We ran r2SCAN on an O atom (bonded to 2 In and 1 Zn; 3.27 Å from the defect) at an O vacancy holding two H (charge 0; as two H on metals; the missing O was bonded to 1 In, 1 Ga and 1 Zn; nearest metals Ga at 2.2 Å, Zn at 2.2 Å, In at 2.3 Å, Zn at 3.3 Å and Zn at 3.5 Å) in a-InGaZnO (In:Ga:Zn = 1:3:6) (remark: such values missed their lab check; a learned potential made the glass) and found that its oxygen-17 quadrupolar coupling C_Q is 4.36 MHz and its η (EFG) is 0.78.
When an O atom (bonded to 1 Ga and 3 Zn; to 1 Ga and 2 Zn without the defect; 3.69 Å from the defect) at an O vacancy holding one H (charge +1; as H on metal; the missing O was bonded to 1 In and 3 Zn; nearest metals Zn at 2.0 Å, In at 2.1 Å, Zn at 2.4 Å, Zn at 2.5 Å and Zn at 3.4 Å) in amorphous In-Ga-Zn oxide (In:Ga:Zn = 3:1:2) is calculated with HSE06 on r2SCAN geometries (remark: such values missed their lab check; a learned potential made the glass), the oxygen-17 quadrupolar coupling C_Q is 5.29 MHz.
When an O atom (bonded to 2 In and 1 Ga at 1.81 to 2.12 Å) in In-Ga-O in the amorphous phase (In:Ga at. ratio 2:1) (defect-free, quenched sample 1) is calculated with r2SCAN (remark: such values missed their lab check; a learned potential made the glass), the oxygen-17 quadrupolar coupling C_Q is 5.39 MHz and the η (EFG) is 0.30.
When an O atom (bonded to 1 In and 2 Zn; 2.98 Å from the defect) at interstitial H (charge +1; as a hydroxyl; nearest metals Ga at 2.4 Å, In at 2.6 Å, Zn at 2.7 Å, Zn at 2.7 Å and Ga at 2.9 Å) in amorphous InGaZnO4 quenched at 3 K/ps is calculated with r2SCAN (remark: such values missed their lab check; a learned potential made the glass; the sign means little, as η is near 1), the oxygen-17 quadrupolar coupling C_Q is -4.97 MHz and the η (EFG) is 0.98.